{"formula": "wurtzite AlN", "sg": "P63mc", "case": "Mg on Al's site next to a vacancy of Al, in its lowest form at each charge", "xc": "DD-r2SCAN", "remark": "the spin is unsure; the pair may not be bound; its two charges lie on unlike sites or axes; not checked against measurements", "trap level E_t − E_v (−1/−2) [eV]": 2.86, "∂(ε(-1/-2) − E_VBM)/∂P [meV/GPa]": 2, "pressure coefficient of the energy separation from the (-1/-2) level up to the CBM [meV/GPa]": 42}
{"formula": "indium gallium zinc oxide", "sg": "P2/m", "case": "pair made of a substitutional N impurity at the O site and an O vacancy defect (NO–VO), ordered cations, O-site coordination 2 Ga + 2 Zn (2.03 Å mean) and 3 In + 1 Zn (2.12 Å mean), magnetic moment 0 μB at charge +3 and 1 μB at charge +2", "xc": "HISS", "remark": "one charge is never the lowest (negative U); the pair isn't bound at some charges; this method missed its lab check", "trap level E_t − E_v (+3/+2) [eV]": 1.14, "trap depth E_c − E_t (+3/+2) [eV]": 2.90}
{"formula": "monoclinic ZrO2", "sg": "P21/c", "case": "interstitial H, net spin 1 μB at charge 0 and 0 μB at charge -1, in a metastable form at charge -1", "xc": "DD-r2SCAN", "remark": "one charge is never the lowest (negative U)", "trap level E_t − E_v (0/−1) [eV]": 5.72, "trap depth E_c − E_t (0/−1) [eV]": 0.29}
{"formula": "diamond-cubic germanium", "case": "interstitial Zn atom (Znᵢ), total magnetic moment 1 μB for q = +1 and 0 μB for q = 0", "xc": "DFT-r2SCAN", "remark": "this method missed its lab check", "trap level E_t − E_v (+1/0) [eV]": 0.19, "trap depth E_c − E_t (+1/0) [eV]": 0.26}
{"formula": "rutile germanium(IV) oxide", "sg": "P4₂/mnm", "case": "substitutional P impurity at the O site (PO)", "xc": "r2SCAN with HSE06 band edges", "remark": "the host's gap may be too narrow; this method missed its lab check", "trap level E_t − E_v (0/−1) [eV]": 3.56, "trap depth E_c − E_t (0/−1) [eV]": 0.19}
{"formula": "2H-tungsten(IV) sulfide", "case": "substitutional Be impurity at the W site (BeW)", "xc": "r2SCAN+rVV10 with HSE06 band edges", "remark": "a lower state may be missing", "trap level E_t − E_v (0/−1) [eV]": 0.41, "trap depth E_c − E_t (0/−1) [eV]": 1.17, "trap level E_t − E_v (−1/−2) [eV]": 1.06, "trap depth E_c − E_t (−1/−2) [eV]": 0.52}
{"formula": "ferroelectric lithium metaniobate", "sg": "R3c", "case": "substitutional N impurity at the O site (NO)", "xc": "DFT-HSE06", "remark": "the host's gap is unsure; not checked against measurements", "trap level E_t − E_v (+4/−1) [eV]": 2.40, "trap depth E_c − E_t (+4/−1) [eV]": 2.83}
{"formula": "GeSi3", "sg": "P-4m2", "case": "Cd on Si's site, an ordered alloy, on the 2g site with 2 Si + 2 Ge neighbours at a mean 2.38 Å", "xc": "G0W0 from r2SCAN + r2SCAN relaxation energies", "remark": "a charge may not be stable; not converged with the cell's size; not checked against measurements", "trap level E_t − E_v (−1/−2) [eV]": 0.84}